First-principles data

r²SCANh run on orthorhombic ytterbium hafnium oxide YbHf3O7 [Cmcm] finished: atomic volume = 12 Å³/atom
r²SCAN+rVV10 run on Ba2MnO3(OH) [P21] finished: max. atomic moment = 3.28 μB, net magnetization = 0.42 T, absolute value of the spin polarization at EF = 100 %, FM stabilisation energy against the most favourable competing order = 0.0 meV per magnetic atom
DFT (r2SCAN) run on orthorhombic manganese cobalt arsenide Mn2CoAs2 [Ibam] finished: max. atomic moment = 3.99 μB, net magnetization = 1.02 T, absolute value of the spin polarization at EF = 86 %, FM stabilisation energy against the most favourable competing order = 30 meV per magnetic atom
DFT (r2SCAN) run on trigonal yttrium aluminum silicide YAl2Si2 [P-3m1] finished: E_form = -0.4 eV/atom
r²SCAN+rVV10 run on cubic potassium magnesium chloride KMgCl3 [Pm-3m] finished: E_form = -2.3 eV/atom
DFT (r2SCAN) run on hexagonal scandium zirconium tantalum boride ScZrTaB6 [P-6m2] finished: volumetric mass density = 7.28 g/cc, energy relative to competing phases = -83 meV atom⁻¹, cohesive energy = 7.07 eV/atom, total density of states (TDOS) at EF = 0.09 per eV per atom
r²SCAN+rVV10 run on rhombohedral silver technetium iodide Ag2TcI6 [R-3] finished: max. atomic moment = 2.24 μB, net magnetization = 0.00 T, FM stabilisation energy against the most favourable competing order = -26 meV per magnetic atom
r²SCAN+rVV10 with independent particles and HSE06's gap, at 589 nm run on cubic potassium lithium thallium chloride K2LiTlCl6 [Fm-3m], gap: HSE06, wavelength: 589, thickness: 500 finished: real part of the refractive index at 589 nm (provided the direct gap exceeds the photon energy) = 1.83, birefringence at 589 nm (if below the direct band gap) = 0.000
DFT (r2SCAN) run on monoclinic potassium tungsten oxide K2WO4 [C2/m] finished: volumetric mass density = 4.23 g/cc, energy relative to competing phases = -105 meV atom⁻¹, cohesive energy = 5.38 eV/atom [measured: density = 4.208 g/cm³ (monoclinic)]
r²SCAN+U run on monoclinic lithium chromium molybdenum oxide LiCrMo2O8 [C2/m], element: Li finished: energy above hull (E_hull) of the Li-free host framework = 82 meV atom⁻¹
DFT (r2SCAN) run on monoclinic lithium tantalum niobium oxide Li6TaNbO8 [P2] finished: volumetric mass density = 4.95 g/cc, energy relative to competing phases = 4 meV atom⁻¹, cohesive energy = 5.58 eV/atom
r²SCAN+rVV10 run on Ba2BrF3 [P-3m1] finished: volumetric mass density = 5.30 g/cc, cohesive energy = 5.26 eV/atom